Calculated properties

compound, case, functional, remark, result
vacuum-separated HfO₂ (001) slab containing 8 cation planes and constructed from the non-centrosymmetric orthorhombic structure (space group Pca2_1), "polar axis ∥ c, H₂O adsorbed on both sides (2 per side per 26 Å² cell), the positive side losing 1 H⁺ per cell to the negative side", one-shot HSE06 on r2SCAN+rVV10 orbitals and geometries, "not checked against measurements; rough, as the bare film leaves this phase", "energy change per cell on H₂O uptake, relative to the bare film (negative if favourable) -4.584 eV"
vacuum-separated ZrO₂ (001) slab containing 2 cation planes and constructed from the non-centrosymmetric orthorhombic structure (space group Pca2_1), "c is the polar axis, F⁻ adsorption on the positive side and F-for-O substitution on the negative side, each at 1 per 27 Å², sides assigned from the as-cleaved polarization", r2SCAN on r2SCAN+rVV10 geometries, "not checked against measurements; the film left that phase as it relaxed, and what it became depends on the search; rough, as the bare film leaves this phase", "reaction energy per pair of surface charges added to the bare film, consuming HF and releasing H₂O (negative = favorable) -1.778 eV"
vacuum-separated Hf₀.₅Zr₀.₅O₂ (001) slab containing 6 cation planes and constructed from the non-centrosymmetric orthorhombic structure (space group Pca2_1), "[001] polar axis, Hf and Zr on alternating atomic planes, adsorption of 1 H₂O per face plus transfer of 1 H⁺ from the positive to the negative face in each 26 Å² cell", HSE06 on r2SCAN+rVV10 geometries, "not checked against measurements; rough, as the bare film leaves this phase", "energy change per cell on H₂O uptake, relative to the bare film (negative if favourable) -2.375 eV"